| Crystal | Symmetry | Theory | DOS near EF (about ±0.4 eV) [states/eV per atom] |
|---|---|---|---|
| RuIr3 | Pm-3m | vdW-DF2 | 0.932 |
| V9ZnSi17 | C2 | r²SCAN | 0.430 |